Simulation summary

We ran r2SCAN molecular dynamics on one impact of a neutral 50 eV Ar atom on monolayer of MoS2 (incident at 55° from the normal, on a line that passes 1.18 Å from S at the top and 1.53 Å from S at the top, slab at 0 K) (remark: one trajectory, not a mean) and found that its maximum depth d_max of Ar below the topmost host atom (negative above it) is -1.11 Å, its smallest projectile–Mo internuclear distance during the collision is 2.74 Å, its smallest projectile–S internuclear distance during the collision is 1.62 Å, its peak recoil kinetic energy of any single S atom in the slab is 7.12 eV and its peak recoil kinetic energy of any single Mo atom in the slab is 2.60 eV.
We ran r2SCAN molecular dynamics on one impact of a neutral 50 eV Ar atom on reconstructed F-terminated a-SiO2 surface (normal incidence, impact parameter 0.81 Å to a topmost F and 1.47 Å to Si at 1.3 Å below the top, T = 0 K) (remark: one trajectory, not a mean; a learned potential made the glass) and found that its maximum depth d_max of Ar below the topmost host atom (negative above it) is 5.19 Å, its smallest projectile–F internuclear distance during the collision is 1.45 Å, its smallest projectile–H internuclear distance during the collision is 3.06 Å, its smallest projectile–O internuclear distance during the collision is 1.85 Å and its smallest projectile–Si internuclear distance during the collision is 1.75 Å.
When one impact of a neutral 25 eV Ar atom on hydroxylated monoclinic HfO2(-111), with 2.3 terminal OH and 2.3 bridging OH per nm², after adding 3.1 HF per nm² (normal incidence, impact line 0.31 Å from a Hf atom 2.1 Å below the top and 1.68 Å from an O atom 1.6 Å below the top, slab at 0 K) is calculated with r2SCAN molecular dynamics (remark: one trajectory, not a mean), the maximum depth d_max of Ar below the topmost host atom (negative above it) is 0.58 Å, the smallest projectile–F internuclear distance during the collision is 2.87 Å, the smallest projectile–H internuclear distance during the collision is 2.80 Å, the smallest projectile–Hf internuclear distance during the collision is 1.58 Å, the smallest projectile–O internuclear distance during the collision is 2.07 Å and the peak recoil kinetic energy of any single O atom in the slab is 0.76 eV.